Simulation summary

crystal & space group & case & functional & remark & result \\
\hline
ZrTiSn2S8 & P2/m & - & PBEsol+DMFT & - & largest long-lived d-shell local moment in the paramagnetic state 0.048 μB; max. d-shell μ_inst 1.401 μB \\
ordered Sn0.125Ge0.6875Si0.1875 & Pm, No. 6 & - & PBEsol & - & G_Hill 43.40 GPa; VRH-averaged elastic modulus E 107.0 GPa; Poisson's ratio (Hill) 0.232; Vickers hardness (empirical model) 6.554 GPa \\
MnCu3La2Ge4 & C222, No. 21 & substitutional antimony impurity at the germanium site (Sb_{Ge}) (site 1 of 3), on 1 of 12 sublattice sites & MACE-MPA-0 (machine-learned potential) & - & ΔE_sub 0.17 eV \\
CdHgSSe & Pmn21 & (100) surface, 6.3 Å film & BEEF-vdW & doubtful: it includes the strain energy of another functional's geometry & surface energy per unit area 0.26 J/m2 \\
AuScBaTe3 & P21/m, No. 11 & (001) facet, 9.6 Å thick film & HSE06 & - & IP 5.15 eV \\
red lead & P42/mbc, No. 135 & substitutional calcium impurity at the lead site (Ca_{Pb}) (3-fold site), on 1 of 12 sublattice sites & BEEF-vdW & doubtful: it includes the strain energy of another functional's geometry & ΔE_sub -2.80 eV \\
Au4SrSb & F-43m, No. 216 & neutral strontium on the antimony site (Sr_{Sb}), 24-atom cell, μi = μi(pure element) & r²SCAN & - & energy of formation -2.02 eV \\
Y2FeGa6 & Fm-3m & - & LDA & doubtful: it includes the strain energy of another functional's geometry & formation energy from the elements -0.58 eV atom⁻¹ \\
Sc4C2SbAs & Amm2, No. 38 & - & PBEsol & - & DOS within ~0.4 eV of EF 0.294 states/eV per atom \\
Pt3Ti5 & P-4m2, No. 115 & substitutional gold impurity at the platinum site (Au_{Pt}) (12-fold site), on 1 of 12 sublattice sites & PBEsol & - & ΔE_sub 1.15 eV \\
ordered LiCdP0.5Sb0.5 & R3m, No. 160 & neutral lithium on the cadmium site (Li_{Cd}) (next to 6 Li, 3 P and 1 Sb), 24 atoms/cell & r²SCAN & - & average outward displacement of the defect's nearest neighbors -0.057 Å; displacement d_max of the most displaced host atom 0.103 Å \\
RhV3Ta4 & P4/mmm, No. 123 & substitutional molybdenum impurity at the vanadium site (Mo_{V}) (site 3 of 3), on 1 of 12 sublattice sites & HSE06 & - & DOS within ~0.4 eV of EF 0.796 states/eV per atom \\
PtSn2TiSe8 & P1, No. 1 & neutral tin on the selenium site (Sn_{Se}) (site 3 of 8), 24 atoms/cell & HISS & doubtful: the run may have ended in a false, metastable or unconverged electronic or spin state & DOS within ~0.4 eV of EF 0.189 states/eV per atom \\
Mo2SSe2Te & C2/m & sheet, 1 layer & rVV10 & doubtful & IP 5.05 eV \\
In3RhCa2 & R-3m, No. 166 & neutral indium on the rhodium site (In_{Rh}), 24-atom cell, μi = μi(pure element) & SevenNet-0 (machine-learned potential) & doubtful: the cell, or its vacuum, may be too small for this result & energy of formation 0.51 eV \\
monoclinic tungsten trioxide & P21/c, No. 14 & substitutional zinc impurity at the tungsten site (Zn_{W}) (site 2 of 2), on 1 of 8 sublattice sites & PBEsol & doubtful & highest spin moment of any atom 0.798 μB \\
CrIrGa2 & Fm-3m & (110) surface, 10.7 Å film & HSE06 & - & vacuum work function 4.83 eV \\
BaLaAu2Sn2 & P-3m1 & (11-20) surface, 9.6 Å film & vdW-DF-C09 & - & DOS within ~0.2 eV of EF 0.557 states/eV per atom \\
Fe4Pd4Ni5 & - & (100) film, about 9 Å thick (on the ordered crystal's own axes), with Mn for the outermost Fe & r²SCAN & - & total magnetic moment per atom 1.44 Bohr magnetons per atom \\
Mg3Sc2Au2Zn & P-4m2 & - & r²SCAN & - & DOS within ~0.4 eV of EF 0.460 states/eV per atom \\
SnY5Se4 & I4/m, No. 87 & (100) facet, 18.3 Å thick film & HSE06 & doubtful & DOS within ~0.2 eV of EF 0.300 states/eV per atom \\
Pd2YbSi & Pnma, No. 62 & - & HSE06 & doubtful: it includes the strain energy of another functional's geometry & formation energy from the elements -0.92 eV atom⁻¹ \\
NbTi5C6 & P-3m1 & neutral O interstitial, 48-atom cell & r2SCAN+D3(BJ) & - & DOS within ~0.4 eV of EF 0.199 states/eV per atom \\
Ag3Ti3S8 & R-3m, No. 166 & - & r²SCAN & - & a-axis length 7.189 Å; length of lattice vector c 18.86 Å \\